At the PBE0 level, Ca₂LaTaO₆ in R3̄ (-0.8% biaxial strain in the (0001) plane) shows a calculated band gap of 6.20 eV.